* 4H-SiC, S_C–N_i pair, 4H polytype, charge 0, spin 1/2, on the hexagonal site of C, about C1 symmetry, nucleus: S with 1 N at 1.59 Å and 3 Si at 2.07 to 2.37 Å, part of the defect, 2.14 Å from the atom with the most spin: HSE06 hybrid DFT (remark: this charge is never the stable one; the isotropic part lacks core polarization) A_iso(³³S) 34.5 MHz, uniaxial hyperfine constant (A∥ − a)/2 of sulfur-33 2.14 MHz
* initially bare rutile SnO2(110), after replacing 4.7 O per nm² by S, reaction O(surface) + 1/2 S2(g) → S(surface) + 1/2 O2(g), 1.29 nm² cell: RPBE//r²SCAN+rVV10 (remark: not checked against measurements; sensitive to the slab's thickness) mean energy change of the reaction on going from zero to this coverage 1.23 eV
* A-La2O3, Cu_La, spin-polarized, total moment 1 μB at charge state +1 and 0 μB at charge state 0: r2SCAN meta-GGA (remark: it has rearranged away from the named sites; the same atoms are lower as another defect; such values missed their lab check) effective phonon energy at charge +1, +1/0 configuration coordinate 15 meV, reorganization energy in charge state 0, from the optimized geometry of charge state +1 0.63 eV, Huang–Rhys factor in charge state 0, starting from the geometry of charge state +1 18, effective phonon energy at charge 0, +1/0 configuration coordinate 24 meV, PL band width W(0 K) for electron capture by the +1 state 0.42 eV
* a-Na2Si2O5, one He atom, at the minimum-energy site of one simulation cell, centre 2.31 Å from the closest atom of the guest-free glass, closest contact He···Na = 2.35 Å: rev-vdW-DF2 on r²SCAN+rVV10 geometries (remark: not checked against measurements; a learned potential made the glass) solution energy E_sol (gas-phase reference, negative = bound) 0.05 eV
* TaN (WC-type), (10-11) twin boundary, Al on Ta site, Γ = 1/0.90 atoms/nm²: RPBE (remark: not checked against measurements) Rice-Wang strengthening energy per solute atom (positive = strengthening, negative = embrittling), solute in its most stable site on either fracture surface -1.38 eV
* zinc-blende GaP (F-43m), interstitial Ti, in the lowest form on its migration path: DFT (PBEsol) (remark: not checked against measurements) one third of the trace of the isotropic elastic dipole tensor, Tr(P)/3, in the +1 charge state with the Fermi energy at the valence-band edge (positive if the defect expands the lattice) 5.6 eV
* cubic ZnS, S_Zn, charge state +1, Cs symmetry, close to C2v: HSE06 at r²SCAN's lattice interatomic distance d_S–S from the defect S, averaged over 2 adjacent S atoms (single-k-point calculation, 64-site supercell) 2.095 Å
* α-cristobalite SiO2(101) with 4.9 single silanols per nm², band of the Si-O stretch of O bonded to Si and Zr (mixed with the Zr-O stretch of O bonded to Si and Zr; one mode per cell) at the reacting site after the step Zr-O-H* + HfCl4 → Zr-O-HfCl3* + HCl (earlier: ZrCl4 binds at O-H and loses Cl as HCl, then H2O replaces the grafted group's Cl with OH, releasing HCl (three times)), 1.6 nm² cell: rev-vdW-DF2 (remark: not checked against measurements; the product may have lower forms) infrared intensity per cell for polarization perpendicular to the surface 380 km/mol
* zircon (ZrSiO4), La_Zr–N_O pair, charge 0, spin 1, about Cs symmetry, nucleus: N with 1 Si at 1.79 Å, 1 Zr at 2.29 Å and 1 La at 2.67 Å, part of the defect and with the most spin: r²SCAN on HSE06 geometries (remark: the ground state is unsure) ¹⁴N quadrupole coupling constant e²qQ/h -4.98 MHz, spin density integrated over the atom's Voronoi cell 1.634 electrons
* cleavage of fluorine from surface-bound SiFI, with SiI and F both staying adsorbed, on Mo5Si3(110) terminated by silicon: RPBE//rev-vdW-DF2 intrinsic activation energy of the surface step, from the adsorbed reactant 0.84 eV
* reaction Ir(C2H4)2(Cp)* + O* → Ir(cyclo[CCHCHCHCH])(C2H4)2* + OH* on Ir(111) precovered with 7.4 O per nm², cell cross-section 1.61 nm^2: r²SCAN+rVV10//rev-vdW-DF2 (remark: the same calculation in rev-vdW-DF2 missed its lab check on clean surfaces' barriers; the clean surface was searched harder than the layer; the clean surface's cell may differ in width) ETS(covered) − ETS(clean), both relative to the gas phase 0.55 eV
* bare silicon (111) surface, 2×2 adatom–rest-atom reconstruction, etch step PF3(g) → F (on 1 Si) + PF2 (on 1 Si), with the surface's Si-Si and Si-Si parted, and Si-Si formed (PF3 breaking its P-F bond), 1.54 nm^2 surface supercell: rev-vdW-DF2//r²SCAN+rVV10 (remark: not checked against measurements) E_ads before reaction (negative = bound) -0.31 eV, ΔE from the separated reactants to the product -1.68 eV, ΔE of the same dissociation (separated reactants → most stable product found, not necessarily bonded as written) -1.89 eV